Calculated properties

regular C-C bond with added 2 F near the interface of SiO2 on the polar faces of 4H-SiC (model 4), 1.1 Å into the 4H-SiC from interface 1, the Si face, (0001), of 4H-SiC against SiO2 by r²SCAN (remark: one site in one model; the passivant doesn't stay bonded at the defect; the defect moves or rebonds away from this site; the same calculation in HSE06 missed its lab check) => (0/-2) charge transition level above the VBM of 4H-SiC 1.36 eV
near-interface V_O at the 4H-SiC(0001)/Al2O3 interface, 3.4 Å into the amorphous Al2O3 from interface 1, the Si face, (0001), of 4H-SiC against Al2O3, at a site bonded to 3 Al by r²SCAN (remark: one site in one model; includes a wider rearrangement of the stack; not converged with the cell's size; a lower structure may be missing; the same calculation in HSE06 missed its lab check) => (+2/0) charge transition level above the VBM of 4H-SiC 1.70 eV